First-principles data

gaseous PH2(NCO)⁻ (doublet, in loosely held pieces, anion of: (isocyanato)phosphine) was studied in ωB97X-D3(BJ), where its zero point energy (ZPE) equals 0.742 eV, its lowest harmonic wavenumber ν̃_min equals 52 1/cm and its highest harmonic frequency ω_max equals 2444 1/cm. Within ωB97X-D3(BJ), gaseous Zr(SiH3)Cl3⁺ (doublet, cation of: trichloro(silyl)zirconium) is found to have a zero point energy (ZPE) of 0.757 eV, a lowest harmonic wavenumber ν̃_min of 41 1/cm and a highest harmonic frequency ω_max of 2337 1/cm. Within ωB97X-D3(BJ), gaseous Ir(hfac)(cod) (name: (1,5-cyclooctadiene)(hexafluoroacetylacetonato)iridium) is found to have a zero point energy (ZPE) of 6.919 eV. gaseous Se(OMe)⁻ (singlet, anion of: methoxoselenium) was studied in ωB97X-D3(BJ), where its zero point energy (ZPE) equals 1.115 eV, its lowest harmonic wavenumber ν̃_min equals 221 1/cm and its highest harmonic frequency ω_max equals 3013 1/cm.